{"compound": "B2 LiAu", "method": "PW91", "density of states within about 0.2 eV of the Fermi level [states/eV per atom]": 0.238}
{"compound": "fluorite-type NiSi₂", "system": "-2% strain applied along the [110] axis", "method": "GGA-PBEsol", "density [g/cm³]": 4.904, "mean distance to the nearest neighbour [Å]": 2.323, "shortest distance from Si to its first shell of neighbours [Å]": 2.323, "longest distance from Si to its first shell of neighbours [Å]": 2.336, "mean transverse strain [%]": 0.702, "measured": "unstrained NiSi2 (Fm-3m): density 4.83 g/cm³"}